DFT results

DFT (r2SCAN) gives ILi2O6Y in R-3 (16 GPa) (remark: without LO-TO splitting) a highest zone-center phonon of 830 cm-1.

DFT (PBEsol) predicts that AlNi2Ti in I4/mmm has a density of states within about 0.4 eV of the Fermi level of 0.771 states/eV per atom.

DFT (PBEsol) gives AsPRb2Zn2 in P-6m2 an elastic constant C13 of 9.92 GPa, an elastic constant C33 of 50.88 GPa, an elastic constant C44 of 16.10 GPa, a Poisson's ratio (Hill average) of 0.220, a longitudinal speed of sound in a polycrystal of 4.088 km/s and a transverse speed of sound in a polycrystal of 2.451 km/s.

Tersoff (force field) predicts that Si3Ge7 in R3m (+1% biaxial strain in the (0001) plane) (remark: without LO-TO splitting) has a highest zone-center phonon of 482 cm-1.

TASK gives carbon dioxide in Pnma (2 GPa) a calculated smallest direct gap of 9.046 eV.

TASK predicts that Mg4S2SeTe in Amm2 has an electron effective mass of 0.35 m_e.

DFT (PBEsol) gives Fr2MgTe2 in Ibam a hole mass (harmonic mean over directions) of 1.094 m_e, a shear modulus (Hill average) of 5.35 GPa, a Young's modulus (Hill average) of 14.40 GPa, a Poisson's ratio (Hill average) of 0.346 and a longitudinal speed of sound in a polycrystal of 2.064 km/s.

HSE06+D3 gives ordered GaTe0.5S0.5 in P63mc a volume of 26.7 Å³/atom.

DFT (LDA) predicts that tantalum disulfide in R-3m has a lowest optical phonon at the zone centre (negative if imaginary) of 229.2 cm⁻¹.

evGW0@PBEsol gives Ca2MgSe3 in P-3m1 (fixed Ca2MgS3 cell) a calculated smallest direct gap of 4.531 eV.

DFT (r2SCAN) gives ordered Sc0.5In0.5N in P2/m a formation energy of -1.02 eV/atom.

hybrid DFT (HSE06) predicts that BaSnZn in P63/mmc has a density of states within about 0.2 eV of the Fermi level of 0.169 states/eV per atom.

HSE06+D3(BJ) predicts that Se6Sn2Ti in P-31m has a volume of 23.6 Å³/atom.

hybrid DFT (HSE06) gives Gd3ScO in Pm-3m (at 6 GPa) (remark: not the ground state; without LO-TO splitting) a highest zone-center phonon of 323 cm-1.

DFT (LDA) predicts that Sc3NiPt2 in P-3m1 has a formation energy of -1.01 eV/atom.

hybrid DFT (HSE06) gives cinnabar-type CdTe in P3121 (+1% uniaxial strain along [1-100]) a calculated smallest direct gap of 0.887 eV, an energy relative to the unstrained cell of 0.433 meV/atom and a uniaxial stress, positive in tension of 0.449 GPa. Measurements on unstrained CdTe (F-43m) find a band gap of 1.45 eV (bulk).